Compound, Space group, System, Method, Remark, Result
HfTi3Sn2, P-3m1, P-3m1 order with 43% unlike pairs, DFT (PBEsol), -, volume 18.6 Å³ per atom
O₉PbTa₇, "P4/mmm, no. 123", -, MACE-MPA-0 (machine-learned potential), without LO-TO splitting, highest zone-center phonon 430 cm⁻¹
Hf2GaC, R3m, at 8 GPa, r²SCAN+SOC, -, volume 15.4 Å³ per atom
CuHfLa₃S₇, "P6₃, no. 173", -, DFT (PBEsol), -, density 5.413 g/cm³; mean distance to the nearest neighbour 2.440 Å; lattice constant a 10.20 Å; lattice constant c 6.014 Å; mean distance from the Hf site to its 4 nearest neighbours 2.367 Å
Ag₂Ta₆TiV₃, "I4mm, no. 107", -, MACE-MPA-0 (machine-learned potential), doubtful: it relaxed to a cell whose proportions differ from the given one's by over 8%, lowest optical phonon at the zone centre (negative if imaginary) 53.40 cm⁻¹
Ni₃Si₂V, "P6̄m2, no. 187", -, PET-OMat-S (machine-learned potential), -, lowest optical phonon at the zone centre (negative if imaginary) -143.7 cm⁻¹
HgPb₃S₄, "P4̄3m, no. 215", -, DFT (r2SCAN), doubtful: the gap is so narrow that the bands may be inverted, electron effective mass 0.25 electron masses
ordered Ge₀.₂₅Si₀.₇₅, "P4̄m2, no. 115", -, GFN1-xTB (tight binding), -, volume 22.6 Å³ per atom
Se₆SnTaZr, "Cm, no. 8", -, r²SCAN+rVV10, -, volume 25.0 Å³ per atom
LiHS, Pmc21, -, DFT (PBEsol), without LO-TO splitting, highest zone-center phonon 2570 cm⁻¹
Nb₃S₈Ti, "P3̄m1, no. 164", -2% biaxial strain in the (0001) plane, rev-vdW-DF2, -, volume 18.3 Å³ per atom
Ag₄BaMg₂, "I4/mmm, no. 139", -, DFT (PBEsol), -, lattice constant a 7.254 Å; lattice constant c 5.728 Å; density 6.804 g/cm³; mean distance to the nearest neighbour 2.862 Å
C₈O₄Te₂, "Pnnm, no. 58", -, rVV10, without LO-TO splitting, highest zone-center phonon 1739 cm⁻¹
CoNi₇, "R3̄m, no. 166", on the lattice of Fe7Co, hybrid DFT (HSE06), -, calculated band gap 0.00 eV
FeO₆Pb₂Sn, "R3̄, no. 148", R-3 order with 100% unlike pairs, DFT (r2SCAN), -, magnetic moment 0.40 μB per atom
beta-CNb₂, -, +3.38% shear strain between [11-20] and [1-100], PET-OMat-S (machine-learned potential), -, energy relative to the unstrained cell 4.321 meV/atom; shear stress 3.038 GPa